DFT results

Within MS-PBEl, PtPdAgGa (space group P4mm) is found to have a density of states within about 0.4 eV of the Fermi level of 0.260 states/eV per atom.